Calculated properties

β-Ga2O3 in C2/m, No. 12, calcium-on-gallium substitution, Ga_oct site, defect charge -1
functional: PBEsol
interatomic distance r between Ca and its 5th–6th closest O atoms: 2.30 Å
k_stretch(Ca–O) for the 5th–6th nearest O: 3.3 eV/Å²